crystal	system	theory	remark	result
H/Si(110) (H-capped everywhere but the reacting site)	band of the Si-H stretch of SiH bonded to three Si (2 modes per cell) at the reacting site before the step Si2H6(g) → SiH3* + SiH3* (at two bonded surface atoms (bare Ge and bare Ge)), 1.3 nm² cell	PBEsol	-	mean length of the stretching bonds 1.510 Å
Ge(111), with one Cl on each top Ge atom	band of the Ge-Cl stretch of Cl bonded to Ge (mixed with the motion of the slab's own bonds; 9 modes per cell), 1.2 nm² cell	rev-vdW-DF2	-	mean length of the stretching bonds 2.174 Å
β-Si3N4(0001) with 6.0 Cl and 6.0 NH per nm²	band of the N-H stretch of weakly hydrogen-bonded NH bonded to two Si (9 modes per cell), 1.5 nm² cell	PBEsol	-	mean length of the stretching bonds 1.025 Å
α-cristobalite SiO2(101) with 4.9 single silanols per nm²	band of the symmetric C-H stretch of CH3 bonded to O (2 modes per cell) at the reacting site after the step O-H* + Si(nPr)(OMe)3 → O-Si(nPr)(OMe)2* + MeOH, 1.6 nm² cell	rev-vdW-DF2	the product may have lower forms	mean length of the stretching bonds 1.102 Å
hydroxylated (1̄11)-oriented monoclinic HfO₂ surface with 2.3 × 10¹⁴ terminal and 2.3 × 10¹⁴ bridging OH per cm²	band of the antisymmetric Hf-O stretch of O bonded to two Hf (mixed with the antisymmetric Hf-O stretch of O bonded to three Hf; one mode per cell) at the reacting site after the step (O)2HfCl2* + H2O → (O)2HfCl(OH)* + HCl (earlier: HfCl4 binds at O-H and loses Cl as HCl, then the grafted group loses Cl as HCl to another O-H), 1.3 nm² cell	rev-vdW-DF2	the product may have lower forms	mean length of the stretching bonds 1.909 Å
hydroxylated alpha-Al₂O₃ (0001) carrying 15.3 × 10¹⁴ bridging OH/cm²	band of the Mo-F stretch of F bonded to Mo (one mode per cell) at the reacting site after the step O-MoF5* + H2O → O-MoF4(OH)* + HF (earlier: MoF6 binds at O-H and loses F as HF), 1.4 nm² cell	rev-vdW-DF2	the product may have lower forms	mean length of the stretching bonds 1.864 Å
bare Co(0001)	band of the antisymmetric C-H stretch of CH2 bonded to C and S (mixed with the antisymmetric C-H stretch of CH3 bonded to C; one mode per cell) at the reacting site after the step EtSH → SEt* + H* (EtSH dissociates at a bond to H), 0.8 nm² cell	PBEsol	the product may have lower forms	mean length of the stretching bonds 1.103 Å
Ru(0001), with a quarter layer of O in hcp hollows (2×2)	band of the antisymmetric Ru-O stretch of O bonded to three Ru (8 modes per cell), 1.0 nm² cell	r²SCAN+rVV10	-	mean length of the stretching bonds 2.004 Å; Cartesian force constant between the bond's two atoms (along the bond) 8.8 eV/Å²